DFT results

| Crystal | System | Functional | Remark | Result |
|---|---|---|---|---|
| the transition state for diffusion of H into the Si-terminated TaSi2(10-12) surface | 1.0 H atoms/nm², between its most stable site on the surface and that up to 2.15 Å deep | rev-vdW-DF2 | - | signed vertical distance of H above the clean slab's top atoms -0.87 Å; d_min(H–Si) 1.61 Å; net Bader charge of H -0.59 e |
| Al(CH3CH(CH2)CH3)2(CH3) adsorbed on Al-terminated γ-TiAl(110) | - | optB88-vdW//rev-vdW-DF2 | the same calculation in rev-vdW-DF2 missed its lab check | energy of adsorption (negative = exothermic) -1.23 eV; formation energy (reference species: Al(s), CH4(g), H2(g)) 4.44 eV |
| the gas-phase reaction AlBrI2 → AlBrI + I | - | a collision-limit estimate on PBE0-D3(BJ) with Lindemann falloff | not checked against measurements | log10(k_max / s⁻¹) at 300 °C in 100 Pa N2, with k_max an upper bound on the rate constant -15.5 |
| aqueous cleavage of the Si-H bond of Si(SiH3)(PH2)(OH)-H (a cluster model of silicon with phosphorus) by HF | 3 further explicit waters, etchant at 1 mol/L, associative path | PBE0-D3(BJ)/SMD//B3LYP-D4 | this method missed its lab check | Gibbs free energy of the reactant complex relative to the separated reactants at 25 °C 17.9 kJ mol⁻¹; ΔG of the adduct intermediate with respect to the separate reactants at 25 °C 51.9 kJ mol⁻¹; ΔG‡ of TS2 (Si–H scission with H transfer, 25 °C) measured from the separated reactants 57.5 kJ mol⁻¹; ΔGPC relative to isolated reactants (T = 25 °C) -67.6 kJ mol⁻¹ |